1. Mo2SBr2 in Cmcm: HSE06@PBE theoretical widest gap near the Fermi level 1.825 eV, theoretical gap between filled and empty levels 1.825 eV [lab value: band gap 1.64 eV (single crystal, 298 K, cleaved surface, p-type, scanning tunneling spectroscopy)]
2. GeNi2(10-10) surface in P63/mmc, film thickness 6.9 Å: DFT-PBEsol mean distance to the nearest neighbour 2.339 Å, distance between the film's outermost nuclei 5.746 Å, shortest distance between two atoms 2.230 Å
3. Na2LiSbO4 in P-6m2, In substituting for Li, under -1% of biaxial strain in the (0001) plane (on the ordered crystal's own axes), 1 in 4: DFT-PBEsol lattice constant a 3.566 Å, lattice constant c 9.529 Å, mean distance from the doped site to its 3 nearest neighbours 2.069 Å, change in volume per atom 2.300 %
4. AsNb(100) surface in I41md, film thickness 3.4 Å: DFT-PBE (remark: doubtful: it includes the strain energy of another functional's geometry) surface energy 1.70 J/m²
5. Si5Ge3 in P-43m: PET-OMAD-S (machine-learned potential) shear modulus (Hill average) 47.07 GPa, Young's modulus (Hill average) 118.0 GPa, elastic constant C11 124.9 GPa, elastic constant C12 57.07 GPa, elastic constant C44 58.62 GPa, Poisson's ratio (Hill average) 0.253
6. Ge2SSe, sheet: DFT (LDA) electron affinity 3.58 eV
7. AlO4Ta(110) surface in C2/m, film thickness 10.9 Å: DFT-PBE mean distance to the nearest neighbour 1.855 Å, distance between the film's outermost nuclei 9.886 Å, shortest distance between two atoms 1.804 Å
8. AgCo(11-20) surface in R-3m, film thickness 8.1 Å: WC net moment 0.88 μB per atom
9. TaNbAsP in Imm2, (010) surface, 3.4 Å film: PW91 electron affinity 4.77 eV
10. ClF6I in Cm: rev-vdW-DF2 energy of mixing from IF3 and ClF3 in the Cmc21 structure 5.077 meV/atom
11. hexagonal GaTe in P63/mmc, sheet, 1 layer: PBE+D3(BJ) ionization potential 5.34 eV [lab value: GaTe (C2/m): ionisation energy 4.95 eV]
12. D019 WCo3 in P63/mmc, (0001) surface, 4.0 Å film: DFT-PBEsol net moment 0.48 μB per atom